We ran GGA-PBE on a (100)-oriented surface of CsRb [P4/mmm] (7.0 Å film) and found that its mean nearest-neighbour (NN) spacing is 5.112 Å, its slab thickness between the outermost nuclei is 4.093 Å and its shortest interatomic distance d_min is 5.004 Å.
We ran LDA on Bi2O2IBr [Pmn21] (remark: doubtful: it includes the strain energy of another functional's geometry) and found that its energy relative to the composition-weighted average of BiOBr and BiOI in their Pnma forms is 12.40 meV atom⁻¹.